Calculated properties

crystal & system & functional & average Born effective charge of Hf [e] & average Born effective charge of O [e] \\
\hline
polar orthorhombic (Pca21) HfO2 & (001) film at +3% biaxial strain & r2SCAN+rVV10 & 5.20 & -2.60 \\